DFT results

NaHTe [P2₁/m, monoclinic] by LDA (VWN) → computed Eg^dir 1.913 eV
CuAgPb₂S₂F₂ [P4̄m2, tetragonal] by r²SCAN → photon energy at which the absorption coefficient reaches 10 μm⁻¹ 1.954 eV, spectral reflectance at 589 nm 32.64 %, index of refraction n for 589 nm light 3.373, extinction coefficient k at 589 nm 0.952, index of refraction n for 193 nm light 2.133, extinction coefficient k at 193 nm 1.790